Computed values

Q: What does r2SCAN give for the Hf-Fe compound HfFe5 (F-43m)?
A: The ΔHf is -0.13 eV atom⁻¹.